First-principles data

* Pt2Al (space group Pmma), -1% biaxial strain in the (100) plane: MACE-MPA-0 (machine-learned potential) energy difference ΔE with respect to the unstrained lattice 3.216 meV per atom, mean in-plane normal stress in the tension-positive convention -3.471 GPa
* Sc4PtNi2Al (space group R-3m, no. 166), biaxial ε∥ = -0.5%, (0001) plane: HSE12s calculated VBM–CBM gap 0.00 eV
* Sc6SnGeN (space group F-43m, no. 216): MS-B86bl volume per atom 19.7 Å³/atom
* PtSSe (space group P3m1), at 3 GPa: r2SCAN+D3(BJ) D(E) averaged from about 0.4 eV below to about 0.4 eV above EF 0.222 states/eV per atom
* C3H3N7S3 (space group P-1, no. 2), P = 3 GPa: HSE06+D3 calculated lowest direct bandgap 1.474 eV
* Y4CuAg2In (space group R-3m, no. 166): r²SCAN volume per atom 23.8 Å³/atom
* Ge6Si3C (space group I-4m2, no. 119): PBEsol volume per atom 19.5 Å³/atom
* Lu2NiZnO6 (space group C2/m): HSE06 (remark: doubtful) harmonic average of the effective mass of holes over crystal directions 0.952 m_e
* CrAu5 (space group Cmmm, no. 65), under uniaxial strain of -1.2% in the [010] direction: TM D(E) averaged from about 0.2 eV below to about 0.2 eV above EF 0.407 states/eV per atom, electron spin polarization in an energy window around EF 2.12 %, maximum spin magnetic moment on a single atom 3.697 μ_B
* C2HgN2Se2 (space group P2_1/c, no. 14): rVV10 (remark: doubtful) harmonic average of the effective mass of holes over crystal directions 1.243 m_e
* YAlCO (space group R-3m, no. 166), under uniaxial strain of -2.4% in the [11-20] direction: PBEsol harmonic average of the effective mass of holes over crystal directions 0.425 m_e, energy difference ΔE with respect to the unstrained lattice 6.721 meV per atom, σ_uniaxial (tensile > 0) -6.773 GPa
* FeRh3Al2 (space group P4/mmm), -2.4% biaxial strain in the (001) plane, other dimensions held: PBEsol+DMFT largest lasting magnetic moment of any d shell in the paramagnetic regime 2.855 μ_B, maximum equal-time d-shell moment 3.005 μ_B